orthorhombic Hf2Pt3Cu3 (space group Pmmm)
functional: DFT (PBEsol)
average volume per atom: 15.0 A^3/atom

tetragonal Ba5Sb2OSe (space group P4/mmm)
functional: SevenNet-0 (machine-learned potential)
E_form: -1.63 eV per atom

K2PdS2 (space group Cmc21)
functional: DFT (PBEsol)
calculated minimum vertical band gap: 1.513 eV

hexagonal Hf2Se (dihafnium selenide) (space group P6_3/mmc)
functional: optB88-vdW
average volume per atom: 21.2 A^3/atom

monoclinic Hf4N5 (space group C2/m)
functional: optB88-vdW
density of electronic states g(E) within roughly 0.2 eV on either side of the Fermi level: 0.176 states/eV per atom

tetragonal Cs2MnF5 (space group P4/mmm)
functional: PBEsol+DMFT
remark: not the ground state
calculated bandgap: 3.18 eV

hexagonal HfPdNiAl (space group P6_3mc)
functional: SevenNet-0 (machine-learned potential)
frequency of the lowest Γ-point optical mode (negative values denote imaginary frequencies): 68.10 cm-1

trigonal AuIn2SnBi (space group P3m1)
functional: r2SCAN+rVV10
calculated bandgap: 0.00 eV

MnIrNiAl (space group Pmmm)
functional: PET-OMat-S (machine-learned potential)
remark: doubtful: it relaxed to a cell whose proportions differ from the given one's by over 8%
compression modulus: 189 GPa

MgCd4Zn3S8 (space group P3m1), -1.6% uniaxial strain along [0001]
functional: DFT (PBEsol)
hole conductivity effective mass (directional harmonic mean): 0.462 m0
E_strained − E_unstrained: 1.615 meV/atom
applied uniaxial stress (σ > 0 for tension): -1.341 GPa

tetragonal BaFI (space group P4/nmm), constrained to the BaFBr lattice
functional: HSEsol
calculated bandgap: 4.36 eV

orthorhombic MgInCl5 (space group Immm)
functional: hybrid DFT (HSE06)
E_onset (α = 10 μm⁻¹): 4.483 eV
reflectivity at 589 nm: 7.842 %
589 nm refractive index: 1.778
optical constant k at λ = 589 nm: 0.000
193 nm refractive index: 1.968
optical constant k at λ = 193 nm: 0.156

ZrTa3Zn2 (space group Fmm2)
functional: PET-OMAD-S (machine-learned potential)
frequency of the lowest Γ-point optical mode (negative values denote imaginary frequencies): 72.25 cm-1

Sc4Ag2MgAl (space group R-3m), +1.5% uniaxial strain along [11-20]
functional: PET-OMat-S (machine-learned potential)
E_strained − E_unstrained: 1.058 meV/atom
applied uniaxial stress (σ > 0 for tension): 1.116 GPa

Hg4SSe2Te (space group P-4m2)
functional: DFT (r2SCAN)
average volume per atom: 30.2 A^3/atom

trigonal SrScPt2Ga2 (space group P-3m1)
functional: hybrid DFT (HSE06)
compression modulus: 84 GPa